r2SCAN+rVV10 gives tetragonal Nb₅Se₂ in I4/mmm, tetragonal an elongation of the equilibrium shape of 1, a flatness of the equilibrium shape of 5.71, a share of the equilibrium shape on its main form of face of 75 %, a mean surface energy of the equilibrium shape of 0.63 J/m², a formation energy of a 5 nm particle of -0.378 eV per atom and a sphericity of the equilibrium shape of 0.59. r2SCAN meta-GGA predicts that hexagonal Fe₆Ge₂B in P6̄2m, hexagonal has an elongation of the equilibrium shape of 1.09, a flatness of the equilibrium shape of 1, a share of the equilibrium shape on its main form of face of 44 %, a mean surface energy of the equilibrium shape of 1.71 J/m², a formation energy of a 5 nm particle of 0.050 eV per atom and a sphericity of the equilibrium shape of 0.95. r2SCAN meta-GGA gives hexagonal Hf₅NiSb₃ in P6₃/mcm, hexagonal an elongation of the equilibrium shape of 1.22, a flatness of the equilibrium shape of 1, a share of the equilibrium shape on its main form of face of 59 %, a mean surface energy of the equilibrium shape of 1.257 J/m², a formation energy of a 5 nm particle of -0.377 eV per atom and a sphericity of the equilibrium shape of 0.92. r2SCAN+rVV10 predicts that tetragonal Sr₂Ca₂Bi₂O in I4/mmm, tetragonal has an elongation of the equilibrium shape of 1, a flatness of the equilibrium shape of 1.66, a share of the equilibrium shape on its main form of face of 43 %, a mean surface energy of the equilibrium shape of 0.71 J/m², a formation energy of a 5 nm particle of -1.629 eV per atom and a sphericity of the equilibrium shape of 0.87.